DFT results

LaY2GaO6 (Cc, No. 9) | r²SCAN | magnetic moment: 0.00 μB per atom
KMn4NCl6 (P3) | r²SCAN+U | magnetic moment: 0.00 μB per atom
LiPd2Cu (P4/mmm, No. 123) | r²SCAN | magnetic moment: 0.00 μB per atom
Cs2AgF5 (F222) | r²SCAN | magnetic moment: 0.00 μB per atom
vanadium dihydride (I4/mmm, No. 139) | r²SCAN | magnetic moment: 0.00 μB per atom
NbVB8 (Pmmm, No. 47) | PBE | magnetic moment: 0.00 μB per atom
SrCu2Sb2 (P4/nmm, No. 129) | PBE | magnetic moment: 0.00 μB per atom
MgOsSi (P4/nmm, No. 129) | r²SCAN | magnetic moment: 0.00 μB per atom
LaIrGe (I41md, No. 109) | PBE | magnetic moment: 0.00 μB per atom
Ag2ZnSe2 (P21) | r²SCAN+rVV10 | magnetic moment: 0.00 μB per atom
EuTiNbO6 (P212121, No. 19) | r²SCAN (remark: the magnetic order is undecided) | magnetic moment: 0.67 μB per atom
CrSiP2N6 (Cm, No. 8) | r²SCAN (remark: the magnetic order is undecided) | magnetic moment: 0.20 μB per atom
CdZnNCl (Pnma, No. 62) | r²SCAN | magnetic moment: 0.00 μB per atom
U4BeSi3 (Pmmn, No. 59) | r²SCAN | magnetic moment: 0.04 μB per atom
Na2Nb3Se6 (P-62m, No. 189) | PBE | magnetic moment: 0.00 μB per atom
Ni6Al7 (R-3m, No. 166) | r²SCAN | magnetic moment: 0.00 μB per atom
LiMn8Ge3 (Immm, No. 71) | r²SCAN | magnetic moment: 0.77 μB per atom
manganese ditelluride (R-3m, No. 166) | r²SCAN+rVV10 | magnetic moment: 1.05 μB per atom
potassium metaaluminate (Cmce, No. 64) | r²SCAN | magnetic moment: 0.00 μB per atom
Mo2CrB2 (P4/mbm, No. 127) | PBEsol | magnetic moment: 0.00 μB per atom
NaTlO (P4/nmm, No. 129) | HSE06 | magnetic moment: 0.00 μB per atom
Fe2Ni2N (P4/mmm) | r²SCAN | magnetic moment: 1.35 μB per atom
FeTiSbO6 (P42nm, No. 102) | r²SCAN+U | magnetic moment: 0.00 μB per atom
NO3I (P212121, No. 19) | r²SCAN+rVV10 | magnetic moment: 0.00 μB per atom